Computed values

Compound	Case	Functional	Remark	Molecular adsorption energy (negative if bound) [eV]
dried amorphous SiO2, with strained, exposed Si and 1.4 free OH per nm²	MoCl5 adsorbed, 1.45 nm² cell	r2SCAN+rVV10	not checked against measurements; one patch of a glass that a learned potential made; the slab has a lower form	-0.96